## Cd₂Ni₃Si (R3̄m), in the Mg₂Ni₃Si lattice
LDA (VWN)+SOC results
density of states within about 0.2 eV of the Fermi level: 0.396 states/eV per atom

## YSc₅Al₄ (P4/mmm)
PBEsol results
remark: doubtful: the average over energy may be far from the value at the Fermi level itself, and can even change the other way
density of states within about 0.2 eV of the Fermi level: 0.714 states/eV per atom

## L21 GdPd₂In, (001) in-plane biaxial strain of +1%
r2SCAN results
density of states within about 0.2 eV of the Fermi level: 0.533 states/eV per atom
mean Fermi velocity: 6.566 10⁵ m/s
spin polarisation near the Fermi level: 0.96 %
largest spin moment on one atom: 7.116 μB
energy relative to the unstrained cell: 1.227 meV/atom
mean in-plane stress, positive in tension: 1.095 GPa

## ZrPtPdMg (F4̄3m)
r2SCAN results
density of states within about 0.2 eV of the Fermi level: 0.577 states/eV per atom
mean Fermi velocity: 5.820 10⁵ m/s
Drude plasma energy (mean over directions): 5.504 eV
resistivity times mean free path, ρλ (mean over directions): 9.684 10⁻¹⁶ Ω m²

## CePdBi (P6₃/mmc)
LDA results
density of states within about 0.2 eV of the Fermi level: 3.639 states/eV per atom
spin polarisation near the Fermi level: 88.01 %
largest spin moment on one atom: 0.827 μB

## Ta₂WCu (Fm3̄m)
vdW-DF-cx results
density of states within about 0.2 eV of the Fermi level: 0.844 states/eV per atom
mean Fermi velocity: 3.480 10⁵ m/s

## HfNiCuIn (F4̄3m)
HISS results
density of states within about 0.2 eV of the Fermi level: 0.269 states/eV per atom
mean Fermi velocity: 6.339 10⁵ m/s

## AlHf₄N₄ (I4/m), in the ScHf₄N₄ lattice
r2SCAN results
density of states within about 0.2 eV of the Fermi level: 0.350 states/eV per atom